crystal	space group	system	theory	result
C5RuSe5	#15	at 4 GPa	r2SCAN+rVV10	lattice constant a 12.22 Å; lattice constant b 7.283 Å; lattice constant c 11.17 Å; density 4.148 g/cm³; mean distance to the nearest neighbour 1.699 Å; shortest distance from Se to its first shell of neighbours 1.672 Å
Sc2Al2B3N7	#44	-	vdW-DF-C09	mean electron effective mass 0.52 electron masses
RbKMoCl4Br2	C2	+2.4% uniaxial strain along [001]	HISS	largest spin moment on one atom 1.569 μB
Li7Cu	#12	-	DFT-PBEsol	density of states within about 0.2 eV of the Fermi level 0.431 states/eV per atom; energy relative to the Cmmm structure 0.99 meV/atom